DFT results

Ca₂SrBaO₄ in Cmmm
functional: DFT (PBEsol)
remark: doubtful: the cell and its end members may not have kept one structure
energy of mixing from BaSr3O4 and BaCa3O4 in the Cmmm structure: 46.36 meV/atom